DFT results

compound & symmetry & system & method & remark & result \\
\hline
VCrPt$_4$ & Pmmm & +3% uniaxial deformation along [010] & DFT-HSE06 & doubtful: the cells may be in different spin or electronic states, so their differences needn't come from the stated change & maximum site-projected spin moment 3.578 μ_B; energy relative to the unstrained structure 1.225 meV/atom; σ (uniaxial, tension positive) 2.683 GPa \\
VGaFe2 & P4/mmm & on the lattice of VGaRu2 & LAK & doubtful & maximum site-projected spin moment 2.790 μ_B \\